Simulation summary

The reaction Si-C + HBr → Si-Br + H-C of one molecule with one Si-C bond in amorphous Si40O40N18C10H14 cell representing SiOCN with 11 at.% H (one typical site, d(Si–C) = 1.86 Å, ∠Si–C–X = 109°, 110° and 112° to this bond, attacked Si coordination 2 O + 1 N + 1 C, leaving C coordination 2 H + 2 Si) was studied in r2SCAN+rVV10 (remark: the glass is a bond-switching model; the highest of 2 saddles; a higher saddle may lie on the way), where its zero-point correction to ETS, with the free gas and the empty glass as reference equals 0.00 eV.
Within r2SCAN+rVV10, the reaction Zr-O + NH3 → Zr-NH2 + H-O of one molecule with one Zr-O bond in amorphous Zr2Al2O7 (at one 2.17 Å bond picked for a low transition state, with the attacked Zr bonded to 7 O, and the leaving O to 1 Al and 2 Zr at angles of 99° and 138° to the bond) (remark: a learned potential made the glass; rough, as the saddle's unstable mode wasn't resolved; the attacked bond doesn't fully break) is found to have a zero-point correction to ETS, with the free gas and the empty glass as reference of 0.02 eV.
Within r2SCAN+rVV10, the reaction W-O + H2S → W-SH + H-O of one molecule with one W-O bond in WO3 in non-crystalline form (at one 1.7 Å bond picked for a low transition state, with the attacked W bonded to 4 O, and the leaving O to 1 W) (remark: a learned potential made the glass; other bonds change too; its cells are open ones, with large voids; the attacked bond doesn't fully break) is found to have a zero-point correction to ETS, with the free gas and the empty glass as reference of 0.01 eV and a ZPE-corrected minus uncorrected reaction energy (both measured from the free gas and the empty glass) of 0.14 eV.
The reaction O-GaEt2* + O3 → O-GaEt(CH2CH2-OOOH)* (oxidant's insertion; following O-H* + GaEt3 → O-GaEt2* + C2H6; the grafted Ga is bonded to one O and one OH of the surface) on hydroxylated β-Ga2O3(010) with a terminal-OH coverage of 5.8 per nm² and a bridging-OH coverage of 5.8 per nm² (1.37 nm² supercell) was studied in r2SCAN+rVV10, where its ZPE correction to the transition state energy, referenced to the separated reactants equals -0.10 eV and its zero-point vibrational energy (ZPVE) correction to the reaction energy of the product relative to the separated reactants equals 0.14 eV.
Within r2SCAN+rVV10, the reaction Si-Si + H2 → Si-H + H-Si of one molecule with one Si-Si bond in amorphous Si44O66 (SiOₓ, x = 1.5) (one scissile bond of 2.36 Å chosen for a low-energy transition state, 2 O and 2 Si around the attacked Si, 2 O and 2 Si around the leaving Si at 97°, 115° and 117° to the scissile bond) (remark: the glass is a bond-switching model; other bonds change too; the highest of 2 saddles) is found to have a zero-point correction to ETS, with the free gas and the empty glass as reference of 0.08 eV.
The reaction Si-N + HBr → Si-Br + H-N of one molecule with one Si-N bond in silicon-rich hydrogenated amorphous silicon nitride (SiN:H) with 13% H (modelled as Si52N56H16) (at one 1.78 Å bond picked for a low transition state, with the attacked Si bonded to 3 N and 1 Si, and the leaving N to 3 Si at angles of 103° and 113° to the bond) was studied in r2SCAN+rVV10 (remark: the glass is a bond-switching model; the attacked bond doesn't fully break), where its zero-point correction to ETS, with the free gas and the empty glass as reference equals -0.01 eV and its ZPE-corrected minus uncorrected reaction energy (both measured from the free gas and the empty glass) equals 0.15 eV.
Within r2SCAN+rVV10, the etch step (*N)SiF3 + HCl(g) + NH3(g) → *NH + NH3(g) + SiClF3(g) (HCl breaking the last Si-N back bond, with NH3 as the proton's relay; once the site has reacted with 2 HF) on β-Si3N4(0001) with 6.0 NH2 and 6.0 NH per nm² (1.50 nm² cell) is found to have a zero-point energy correction to the TS energy with respect to the isolated reactants of 0.22 eV and a ZPVE term in ΔEr (sep. reactants → sep. products) of 0.12 eV.
Within r2SCAN+rVV10, the reaction La-O + NH3 → La-NH2 + H-O of one molecule with one La-O bond in La2Si2O7 in non-crystalline form (single reaction site picked for a low TS: breaking bond 2.36 Å, first shell of attacked La 7 O, first shell of leaving O 3 La, angles to the bond at leaving atom 109° and 110°) (remark: a learned potential made the glass; other bonds change too; the attacked bond doesn't fully break) is found to have a zero-point correction to ETS, with the free gas and the empty glass as reference of -0.02 eV and a ZPE-corrected minus uncorrected reaction energy (both measured from the free gas and the empty glass) of 0.08 eV.
The reaction Si-O + HBr → Si-Br + H-O of one molecule with one Si-O bond in borophosphosilicate glass with three B and two P to 14 Si (modelled as Si28B6P4O75) (at one 1.62 Å bond picked for a low transition state, with the attacked Si bonded to 4 O, and the leaving O to 2 Si at an angle of 137° to the bond) was studied in r2SCAN+rVV10 (remark: the glass is a bond-switching model; rough, as the saddle's unstable mode wasn't resolved), where its zero-point correction to ETS, with the free gas and the empty glass as reference equals 0.14 eV.
The reaction Nb-O + H2S → Nb-SH + H-O of one molecule with one Nb-O bond in amorphous Nb2O5 (at one 1.83 Å bond picked for a low product, with the attacked Nb bonded to 5 O, and the leaving O to 2 Nb at an angle of 109° to the bond) was studied in r2SCAN+rVV10 (remark: a learned potential made the glass; the attacked bond doesn't fully break), where its zero-point correction to ETS, with the free gas and the empty glass as reference equals 0.02 eV.
Within r2SCAN+rVV10, the reaction Sn-O + H2 → Sn-H + H-O of one molecule with one Sn-O bond in SnO2 in non-crystalline form (one site selected for a low-lying transition state and product, d(Sn–O) = 1.93 Å, ∠Sn–O–Sn = 128°, attacked Sn with 5 O neighbors, leaving O with 2 Sn) (remark: a learned potential made the glass; reducing the cations instead may be far more favourable; the attacked bond doesn't fully break) is found to have a zero-point correction to ETS, with the free gas and the empty glass as reference of 0.08 eV and a ZPE-corrected minus uncorrected reaction energy (both measured from the free gas and the empty glass) of 0.21 eV.